Computed values

Q: What does r2SCAN give for CaMgO2 (Pmmn)?
A: The average vibrational frequency of the calcium atoms is 266 cm^-1, the average vibrational frequency of the magnesium atoms is 289 cm^-1 and the average vibrational frequency of the oxygen atoms is 384 cm^-1.